First-principles data

TaNb2MoCo8 (R3m)
functional: PBE
remark: doubtful
net moment: 0.00 μB per atom

BaEuNi4P4 (C2/m), +2.4% biaxial strain in the (100) plane
functional: PBEsol
net moment: 0.70 μB per atom

cubic lanthanum ferrite (Pm$\bar{3}$m), pressurized to 5 GPa
functional: PBEsol+U
remark: doubtful
net moment: 1.00 μB per atom
lab value: LaFeO3 (orthorhombic perovskite, Pnma) at ambient pressure: saturation moment per atom 0.0088 μB (single crystal, in a saturating field, weak ferromagnetic moment of canted antiferromagnet)

CrPS4 (C2/m), -1.5% biaxial strain in the (001) plane
functional: rev-vdW-DF2
net moment: 0.50 μB per atom